Simulation summary

[DFT-HSE06] HgMnSeTe (P3m1) (remark: not the ground state): largest spin moment on one atom = 4.578 μB
[DFT-PBEsol] Hg3Zn4Se7 (R3, No. 146): volume = 24.9 Å³ per atom
[DFT-HSE06] NiAs-type SnCu (P6_3/mmc, No. 194): lowest optical phonon at the zone centre (negative if imaginary) = 100.5 cm⁻¹
[DFT-PBEsol] HfNi2P2 (P-3m1, No. 164), cell parameters taken from TaNi2P2: phonon-limited resistivity at 300 K = 19.2 μΩ cm
[mBEEF] Sr2Mg2HfScPt4 (C222, No. 21): density of states within about 0.4 eV of the Fermi level = 0.542 states/eV per atom, energy of mixing from SrMgScPt2 and SrMgHfPt2 in the I-4m2 structure = -9.476 meV/atom
[DFT-PBEsol] Sc5GaN6 (Pmmm, No. 47): volume = 10.9 Å³ per atom
[DFT-PBEsol] Ca2La2CuAgP4 (Cm, No. 8): bulk modulus = 62 GPa
[BEEF-vdW] BaAgO2 (P4/mmm, No. 123): volume = 17.6 Å³ per atom
[DFT-PBEsol] ordered AlP0.75As0.25 (P-4m2, No. 115), biaxially strained by +1% in the (001) plane: volume = 21.2 Å³ per atom
[LAK] Rb3CuI2 (Immm) (remark: doubtful: it includes the strain energy of another functional's geometry): formation energy = -1.11 eV per atom
[optB88-vdW] TiTaNbIr (F-43m, No. 216): density of states within about 0.2 eV of the Fermi level = 0.785 states/eV per atom, mean Fermi velocity = 3.568 10⁵ m/s
[BEEF-vdW] Rb2AuCl (P4/mmm, No. 123): formation energy = -1.25 eV per atom
[PET-OMat-S (machine-learned potential)] Sc2SiGeO7 (Cm), -0.75% biaxial strain in the (001) plane: volume = 12.2 Å³ per atom
[DFT-PBEsol] CdAlPSe (R3m): lowest optical phonon at the zone centre (negative if imaginary) = 59.20 cm⁻¹, mean electronic relative permittivity = 8.026, long-wavelength refractive index (mean over directions) = 2.833
[DFT-PBEsol] In2BiSbS6 (Pmn21), +0.75% biaxial strain in the (100) plane: volume = 23.7 Å³ per atom
[DFT-HSE06] Li2CuSbS4 (I-4, No. 82): calculated band gap = 2.12 eV